First-principles data

r²SCAN gives MgSiAsP (I212121, #24) a mean bond length at the As site for 2-fold coordination of 2.349 angstrom.
r²SCAN gives ordered SrSiAs1.5P0.5 (C2, #5) a mean bond length at the As site for 2-fold coordination of 2.351 angstrom and a mean bond length at the P site for 2-fold coordination of 2.244 angstrom.